{"formula": "monoclinic CrNiSi2", "sg": "P21", "xc": "DFT (r2SCAN)", "ΔEf [eV atom⁻¹]": -0.29}
{"formula": "cubic Si3As2S3", "sg": "Fm-3m", "xc": "r2SCAN+rVV10", "ΔEf [eV atom⁻¹]": -0.40}
{"formula": "monoclinic Ti2VO5", "sg": "C2/c", "xc": "r2SCAN+U", "ΔEf [eV atom⁻¹]": -3.04}
{"formula": "monoclinic SrMn(CO3)2", "sg": "P21/m", "xc": "r2SCAN+U", "ΔEf [eV atom⁻¹]": -2.16}